Compound & Symmetry & System & Method & Result \\
\hline
MnCo$_{4}$MgAl$_{2}$ & #47 & - & GGA-PBEsol & lowest optical-branch frequency at the BZ center (negative for an imaginary mode) 115.5 cm-1 \\
RuInO$_{4}$ & #14 & (001) plane strained biaxially by +3%, remaining dimensions unchanged & r²SCAN & magnetization M 0.50 μB/atom \\